Simulation summary

According to PW91, InN$_{4}$Sc$_{3}$ (Cmmm) (remark: doubtful: it includes the strain energy of another functional's geometry) has a formation energy from the elements of -1.4 eV/atom.
At the PBE+D4 level, CuGaSSe (P3m1) (remark: doubtful: it includes the strain energy of another functional's geometry) shows a formation energy from the elements of -0.2 eV/atom.
At the GGA-PBE level, BGe$_{2}$V (R3m) (remark: doubtful: it includes the strain energy of another functional's geometry) shows a formation energy from the elements of 0.2 eV/atom.
At the GGA-PBEsol level, Co$_{7}$W (P4/mmm) shows a formation energy from the elements of 0.0 eV/atom.
At the GGA-PBEsol level, indium vanadate (InVO$_{4}$) (Cmmm) (remark: doubtful: it includes the strain energy of another functional's geometry) shows a formation energy from the elements of -1.9 eV/atom.
At the PET-MAD-S 1.6 (machine-learned potential) level, ZrPd4AuZn2 (R-3m) shows a formation energy from the elements of -0.5 eV/atom.
When SnO2 (rutile, P42/mnm) is measured, the formation enthalpy is -138.8 kcal/mol, or -2.006 eV/atom. According to r2SCAN meta-GGA, tin dioxide (SnO$_{2}$) (P6$_{4}$22) has a formation energy from the elements of -1.4 eV/atom.
At the GGA-PBE level, MnNiP (Pnma) shows a formation energy from the elements of -0.6 eV/atom.
At the MACE-MPA-0+D3(BJ) (machine-learned potential) level, Hf$_{2}$S$_{8}$SnZr (P2/m) shows a formation energy from the elements of -1.4 eV/atom.
According to r2SCAN meta-GGA, GeSi$_{11}$ (C2) has a formation energy from the elements of 0.0 eV/atom.
At the SCAN level, MgO$_{2}$Zn (Cm) (remark: doubtful: it includes the strain energy of another functional's geometry) shows a formation energy from the elements of -2.3 eV/atom.
At the PBE+U level, F$_{4}$FeTl (C2/c) shows a formation energy from the elements of -2.5 eV/atom.
According to SevenNet-0 (machine-learned potential), CeO$_{6}$PbSc$_{2}$ (R32) has a formation energy from the elements of -3.0 eV/atom.
According to r2SCAN+D3(BJ), Pt$_{2}$S$_{2}$SeTe (P3m1) has a formation energy from the elements of 0.1 eV/atom.
According to GGA-PBE, AgAl$_{2}$Co (P4/mmm) (remark: doubtful: it includes the strain energy of another functional's geometry) has a formation energy from the elements of -0.3 eV/atom.
According to AM05, Al$_{3}$Ga$_{2}$N$_{8}$Sc$_{3}$ (Pm) (remark: doubtful: it includes the strain energy of another functional's geometry) has a formation energy from the elements of -1.2 eV/atom.